Simulation summary

Task: estimate the r2SCAN result for the barium calcium bismuth oxide BaCa2Bi2O7 in I4/mmm.
Answer: density of states at the Fermi level with spin-orbit coupling 0.15 per eV per atom

Task: estimate the r2SCAN result for intermetallic MgPt4 in Imma.
Answer: density of states at the Fermi level with spin-orbit coupling 0.63 per eV per atom and E_coh (SOC) 4.88 eV/atom

Q: What does r2SCAN give for Pa2NpO6 in P-3m1?
A: The density of states at the Fermi level with spin-orbit coupling is 0.50 per eV per atom.

Task: estimate the r2SCAN result for the nickel rhodium telluride Ni8RhTe8 in Fm-3m.
Answer: density of states at the Fermi level with spin-orbit coupling 0.89 per eV per atom

Task: estimate the r2SCAN result for ScRhIrGa in Pmmm.
Answer: density of states at the Fermi level with spin-orbit coupling 0.13 per eV per atom

Q: What does r2SCAN give for intermetallic Hf2CoIn in C2/m?
A: The density of states at the Fermi level with spin-orbit coupling is 0.76 per eV per atom.

Task: estimate the r2SCAN result for the americium molybdenum oxide Am6MoO12 in R-3.
Answer: density of states at the Fermi level with spin-orbit coupling 0.16 per eV per atom

Task: estimate the r2SCAN result for intermetallic Y3Mg3Ag2Au in P-62m.
Answer: density of states at the Fermi level with spin-orbit coupling 0.82 per eV per atom

Task: estimate the r²SCAN+rVV10 result for ordered W0.25Mo0.75Te0.5Se0.5S in P3m1.
Answer: density of states at the Fermi level with spin-orbit coupling 0.06 per eV per atom

Task: estimate the r²SCAN+rVV10 result for intermetallic RuSn6Bi2 in P-62m.
Answer: density of states at the Fermi level with spin-orbit coupling 0.50 per eV per atom

Task: estimate the r²SCAN+rVV10 result for the strontium rhodium antimonide SrRhSb2 in Cmcm.
Answer: density of states at the Fermi level with spin-orbit coupling 0.50 per eV per atom

Q: What does r²SCAN+rVV10 give for the rubidium protactinium uranium selenide Rb2Pa2USe6 in C2/m?
A: The density of states at the Fermi level with spin-orbit coupling is 0.38 per eV per atom.